Computed values

Calculations on Cr2Fe (Cmcm) with DFT (PBEsol) yield a density of states within about 0.2 eV of the Fermi level of 1.279 states/eV per atom, a spin polarisation near the Fermi level of 36.37 %, a shear modulus (Hill average) of 100.8 GPa, a Young's modulus (Hill average) of 266.4 GPa, a largest spin moment on one atom of 1.419 μB and a Poisson's ratio (Hill average) of 0.322.
With HSE06+BSE, we obtain for silicon(IV) oxide (SiO2) (Cc) (+1.6% biaxial strain in the (010) plane, other dimensions held) a binding energy of the lowest direct exciton of 1.323 eV and a refractive index at 589 nm with excitons of 1.529. Experimentally, unstrained SiO2 (tridymite, Cc) has a refractive index of 1.47 (at 589 nm, average over directions). Experimentally, unstrained SiO2 (α-quartz, P3121) has an exciton binding energy of 0.6 eV (single crystal, approximate, absorption edge minus first exciton peak).
With DFT (PBEsol), we obtain for LaScP2 (P4/mmm) (on the lattice of LaYP2) a density of states within about 0.2 eV of the Fermi level of 0.120 states/eV per atom.
With hybrid DFT (HSE06), we obtain for Rh3NiGa2 (P-3m1) a transverse speed of sound in a polycrystal of 3.105 km/s and an elastic Debye temperature of 435.9 K.
Calculations on BaSrPH (P6_3mc) with DFT (r2SCAN) yield a lowest optical phonon at the zone centre (negative if imaginary) of 55.66 cm⁻¹, a mean electronic relative permittivity of 5.580, a long-wavelength refractive index (mean over directions) of 2.362 and a birefringence (extraordinary less ordinary index) of 0.028.
With DFT (r2SCAN), we obtain for ZrHf2W (P4/mmm) a resistivity times mean free path, ρλ (in the basal plane) of 5.395 10⁻¹⁶ Ω m² and a resistivity times mean free path, ρλ (along c) of 13.61 10⁻¹⁶ Ω m².
Calculations on LaRh2B2C (I4/mmm) with DFT (PBEsol) yield a lowest optical phonon at the zone centre (negative if imaginary) of 108.3 cm⁻¹.
Calculations on Ti3In2 (R-3m) with SCAN+rVV10 (remark: doubtful) yield a formation energy of -0.26 eV/atom.